Within PBEsol, a sheet of Hf2S3Te (remark: doubtful) is found to have a work function of 5.06 eV.

Within LDA, a (001) slab of TaV2N [C2/m, no. 12] (thickness t = 11.3 Å) (remark: doubtful: it includes the strain energy of another functional's geometry) is found to have a surface energy of 3.96 J/m2.

Within HSE06, Na2AcYSe4 [P2/m] is found to have a calculated widest gap near the Fermi level of 2.933 eV and a calculated gap between filled and empty levels of 2.933 eV.

Within rVV10, a nanosheet of NiSe (nickel monoselenide) [P-3m1, no. 164] (2L) is found to have a density of states within about 0.2 eV of the Fermi level of 0.965 states/eV per atom.

Within AM05, a substitutional Mn impurity at the Sc site (Mn_Sc) in ScTe (scandium monotelluride) [P63/mmc, no. 194] (1/16 substitution) is found to have a density of states within about 0.4 eV of the Fermi level of 0.691 states/eV per atom, a spin polarisation near the Fermi level of -4.91 %, a net spin moment of the cell of 4.333 μB and a largest spin moment on one atom of 3.897 μB.

Within PBEsol, a film, in (010) orientation, of ordered Ga0.5Al0.5N (approximately 8 Å thick, with In on the outermost Ga sites) is found to have an ionization energy of 3.84 eV.

Sr2MnCu3As4 [P-4m2, no. 115] was studied in PBEsol (remark: not the ground state), where its elastic constant C13 equals 59.19 GPa, its elastic constant C33 equals 125.3 GPa, its elastic constant C44 equals 53.68 GPa, its largest spin moment on one atom equals 3.694 μB and its Poisson's ratio (Hill average) equals 0.276.

Within r2SCAN, Bi substituting for Te (site 3 of 8) in W2MoVTe8 [P3m1] (1 in 24) is found to have a net spin moment of the cell of 4 μB and a largest spin moment on one atom of 1.554 μB.

The (10-10) surface of Ti2Ni3Cu3 [R32] (5.9 Å film) was studied in r2SCAN, where its surface energy equals 2.22 J/m2.

Within SG4, Sr2Zn2HgAl [P-6m2] is found to have a formation energy of -0.26 eV/atom.

A substitutional N impurity at the C site (N_C) (site 2 of 4) in SnSi5C6 [R3, no. 146] (1/24 substitution) was studied in PET-MAD-S 1.6 (machine-learned potential), where its substitution energy equals -0.96 eV.

Within SevenNet-0 (machine-learned potential), a neutral Pb-site vacancy (V_Pb) in Pb2HfRuO6 [I4/m, no. 87] (relative to the pure elements, supercell of 30 atoms) is found to have a formation energy of 0.98 eV.